Calculated properties

| Compound | Space group | Functional | Remark | Net moment [μB/atom] |
|---|---|---|---|---|
| NiGeO2 | P21 | r²SCAN+U | - | 0.00 |
| pyrite-type MgSe2 | - | HSE | - | 0.00 |
| GeSi3 | P-4m2 | r²SCAN+rVV10 | - | 0.00 |
| Nb4Ga2C | Fd-3m | r²SCAN | - | 0.00 |
| Ti3GeO8 | Cmmm | HSEsol | - | 0.00 |
| La3Zn2Ga9 | Immm | r²SCAN | - | 0.00 |
| double perovskite Ca2ScTaO6 | - | GGA-PBEsol | - | 0.00 |
| Rb2PrCl5 | Pnma | r²SCAN+rVV10 | 4f moments left out | 0.00 |
| Pd5Si | C2/m | r²SCAN | - | 0.00 |
| LiNdS2 | P21/c | r²SCAN+rVV10 | 4f moments left out | 0.00 |
| NiSbS | P213 | r²SCAN+rVV10 | - | 0.00 |
| BaPtSi2 | Pmmn | revTPSS | - | 0.00 |